Task: estimate the HSE06 ΔSCF on r²SCAN geometries result for a Ga atom (with a share of the trapped electrons; neighbours O at 1.94, 1.95 and 1.97 Å; nearest metal Zn at 2.44 Å; 1.47 Å from the defect) at an O vacancy holding one H (charge -1; as H on metal; the missing O was bonded to 3 In and 1 Ga; nearest metals Ga at 1.5 Å, Zn at 1.9 Å, Ga at 2.2 Å, Zn at 3.2 Å and Ga at 3.3 Å) in InGaZnO4 with an amorphous structure (remark: not checked against measurements; a learned potential made the glass; metals trap two of the electrons, and in HSE06 such forms are almost never as stable as charge +1; without the cell's charged background, about 0.2 eV higher per unit of positive charge).
Answer: Ga 2p XPS binding energy shift vs. the mean over Ga atoms in the defect-free film -0.28 eV